InAl3As4 [P-43m], anion: As by DFT (r2SCAN) → reaction energy for hydrolysis to AsH₃ -1.78 eV per H₂O